When Ru2GaB (space group Cmcm) is calculated with r²SCAN, the B 2p orbital occupancy per atom is 2.3 and the centroid of the occupied B 2p PDOS (E_F = 0) is -4.46 eV.
We ran r²SCAN on Pt3Ru2V3 (space group Immm) and found that its V 3d orbital occupancy per atom is 3.8, its centroid of the occupied V 3d PDOS (E_F = 0) is -2.03 eV, its Ru 4d orbital occupancy per atom is 7.3, its centroid of the occupied Ru 4d PDOS (E_F = 0) is -2.84 eV, its Pt 5d orbital occupancy per atom is 8.9 and its centroid of the occupied Pt 5d PDOS (E_F = 0) is -4.16 eV.
When HgCdS2 (space group Pmn21) is calculated with r2SCAN+rVV10, the Hg 5d orbital occupancy per atom is 10, the occupied Hg 5d band center relative to the valence band maximum is -6.29 eV, the Cd 4d orbital occupancy per atom is 10, the occupied Cd 4d band center relative to the valence band maximum is -7.89 eV, the S 3p orbital occupancy per atom is 5.1 and the occupied S 3p band center relative to the valence band maximum is -2.41 eV.
When C7H17NO2Si (space group P21) is calculated with r2SCAN+rVV10, the C 2p orbital occupancy per atom is 3.2, the occupied C 2p band center relative to the valence band maximum is -3.78 eV, the O 2p orbital occupancy per atom is 4.7 and the occupied O 2p band center relative to the valence band maximum is -2.48 eV.
When AgAuBaSiTe4 (space group C2) is calculated with r2SCAN+rVV10, the Ag 4d orbital occupancy per atom is 9.9, the occupied Ag 4d band center relative to the valence band maximum is -4.46 eV, the Ba 5p orbital occupancy per atom is 6.0, the occupied Ba 5p band center relative to the valence band maximum is -14.20 eV, the Au 5d orbital occupancy per atom is 9.7 and the occupied Au 5d band center relative to the valence band maximum is -4.17 eV.
We ran r2SCAN+rVV10 on CrITe2 (space group C2/m) and found that its I 5p orbital occupancy per atom is 5.3 and its occupied I 5p band center relative to the valence band maximum is -3.13 eV.
When InPdTi4 (space group P4/mmm) is calculated with r²SCAN, the In 5p orbital occupancy per atom is 2.5 and the centroid of the occupied In 5p PDOS (E_F = 0) is -3.08 eV.
When Al2Fe2HfRh2Ti (space group P-4m2) is calculated with r²SCAN, the Rh 4d orbital occupancy per atom is 8.3, the occupied Rh 4d band center relative to the valence band maximum is -3.55 eV, the Al 3p orbital occupancy per atom is 2.4 and the occupied Al 3p band center relative to the valence band maximum is -3.45 eV.
When NO6Ta3 (space group Cm) is calculated with r²SCAN, the Ta 5d orbital occupancy per atom is 2.3, the occupied Ta 5d band center relative to the valence band maximum is -4.12 eV, the O 2p orbital occupancy per atom is 4.9, the occupied O 2p band center relative to the valence band maximum is -3.12 eV, the N 2p orbital occupancy per atom is 4.2 and the occupied N 2p band center relative to the valence band maximum is -1.94 eV.
We ran r²SCAN on BaGe3Pd2 (space group Cmcm) and found that its Ge 4p orbital occupancy per atom is 2.9 and its centroid of the occupied Ge 4p PDOS (E_F = 0) is -2.83 eV.
We ran r²SCAN on HfNb6Ti (space group Cmmm) and found that its Hf 5d orbital occupancy per atom is 3.0, its centroid of the occupied Hf 5d PDOS (E_F = 0) is -1.63 eV, its Ti 3d orbital occupancy per atom is 2.8, its centroid of the occupied Ti 3d PDOS (E_F = 0) is -1.22 eV, its Nb 4d orbital occupancy per atom is 4.3 and its centroid of the occupied Nb 4d PDOS (E_F = 0) is -1.60 eV.
When LaAsO (space group P21/m) is calculated with r²SCAN, the As 4p orbital occupancy per atom is 3.4, the centroid of the occupied As 4p PDOS (E_F = 0) is -2.81 eV, the O 2p orbital occupancy per atom is 4.7 and the centroid of the occupied O 2p PDOS (E_F = 0) is -3.93 eV.